Computed values

Task: estimate the revPBE result for Co2 Si6 Zr1 (space group P-3m1) (+2% biaxial strain in the (11-20) plane).
Answer: cell volume per atom 15 Å3/atom

Q: What does PBEsol give for Al1 Ga2 N6 Sc3 (space group Cm)?
A: The density ρ is 4.297 g cm⁻³, the average distance from each atom to its closest neighbor is 1.962 angstrom, the unit-cell parameter a is 11.66 angstrom, the lattice parameter b is 3.347 angstrom, the c-axis lattice parameter is 7.736 angstrom and the β angle of the conventional unit cell is 99.26 degrees.